Re/AlSb(110)
functional: r2SCAN with HSE06 band edges
remark: this method failed a lab check: a barrier's change between two contacts on one III–V crystal; this method failed a lab check: a barrier's change between two nitrides or other such compounds on Si or Ge
electron barrier: 0.805 eV
hole barrier: 0.766 eV

film of β-NaN3(01-12) on hexagonal BN(0001)
functional: r2SCAN+rVV10 with HSE06 band edges
valence offset (film less substrate): 0.932 eV
conduction offset (film less substrate): 0.651 eV

film of hexagonal WS2(0001) on hexagonal LiO(0001)
functional: r2SCAN+rVV10 with HSE06 band edges
valence offset (film less substrate): -0.0630 eV
conduction offset (film less substrate): -2.92 eV

Ti2Sn3 (Cmce)
functional: r²SCAN
net magnetic moment: 0.00 μB/atom

PtSe2/In2Se3-oct heterobilayer
functional: HSE06 with r2SCAN's spin-orbit shift
calculated lower sheet's gap: 1.50 eV
calculated upper sheet's gap: 1.74 eV

film of hexagonal GaN(11-20) on tetragonal BaCu2O2(100)
functional: r2SCAN+rVV10 with HSE06 band edges
valence offset (film less substrate): 0.0898 eV
conduction offset (film less substrate): 0.705 eV

R-3c Ti2O3(0001) on P-4m2 CdZnTe2(100) [zincblende (110)]
functional: r2SCAN+rVV10 with HSE06 band edges
remark: this method failed a lab check: a barrier's change between two metals on one substrate
electron barrier: 0.232 eV
hole barrier: 1.30 eV

tetragonal Bi2OS2(001)/cubic CaTe(100) interface
functional: r2SCAN+rVV10
work of separation: 0.386 J/m²
shortest distance across: 3.22 Å
interface dipole: -0.0791 eV

I4/mmm Tb2O2Te(101) on P63/mmc MoSe2(0001), fit 2
functional: r2SCAN+rVV10 with HSE06 band edges
remark: 4f levels left out
valence offset (film less substrate): 1.16 eV
conduction offset (film less substrate): 1.53 eV

cubic SiGe(110)/cubic SrS(100) interface
functional: r2SCAN+rVV10
work of separation: 0.478 J/m²
shortest distance across: 2.28 Å
interface dipole: 2.00 eV

film of trigonal SiO2(10-10) on trigonal AlPO4(10-10)
functional: r2SCAN+rVV10 with HSE06 band edges
valence offset (film less substrate): -0.0373 eV
conduction offset (film less substrate): -0.0141 eV

film of orthorhombic LaAsTe(100) on hexagonal CdSe(10-10)
functional: r2SCAN+rVV10 with HSE06 band edges
valence offset (film less substrate): 1.45 eV
conduction offset (film less substrate): 0.449 eV

film of cubic PbSe(100) on cubic SnF3(100)
functional: r2SCAN+rVV10 with HSE06 band edges
valence offset (film less substrate): 3.49 eV
conduction offset (film less substrate): -0.175 eV

tetragonal CuAl2(110)/rhombohedral RhF3(0001) interface
functional: r2SCAN+rVV10
shortest distance across: 1.72 Å
interface dipole: -2.34 eV

Sc8ZrN6 (R-3)
functional: r²SCAN
bulk modulus: 133 GPa

tetragonal TiAl(101)/tetragonal KAgO(101) interface
functional: r2SCAN+rVV10
remark: this method failed a lab check: work of separation
work of separation: 2.18 J/m²